First-principles data

r2SCAN+rVV10 run on cesium gallium telluride (CsGaTe2) in I-42d finished: computed band gap = 1.66 eV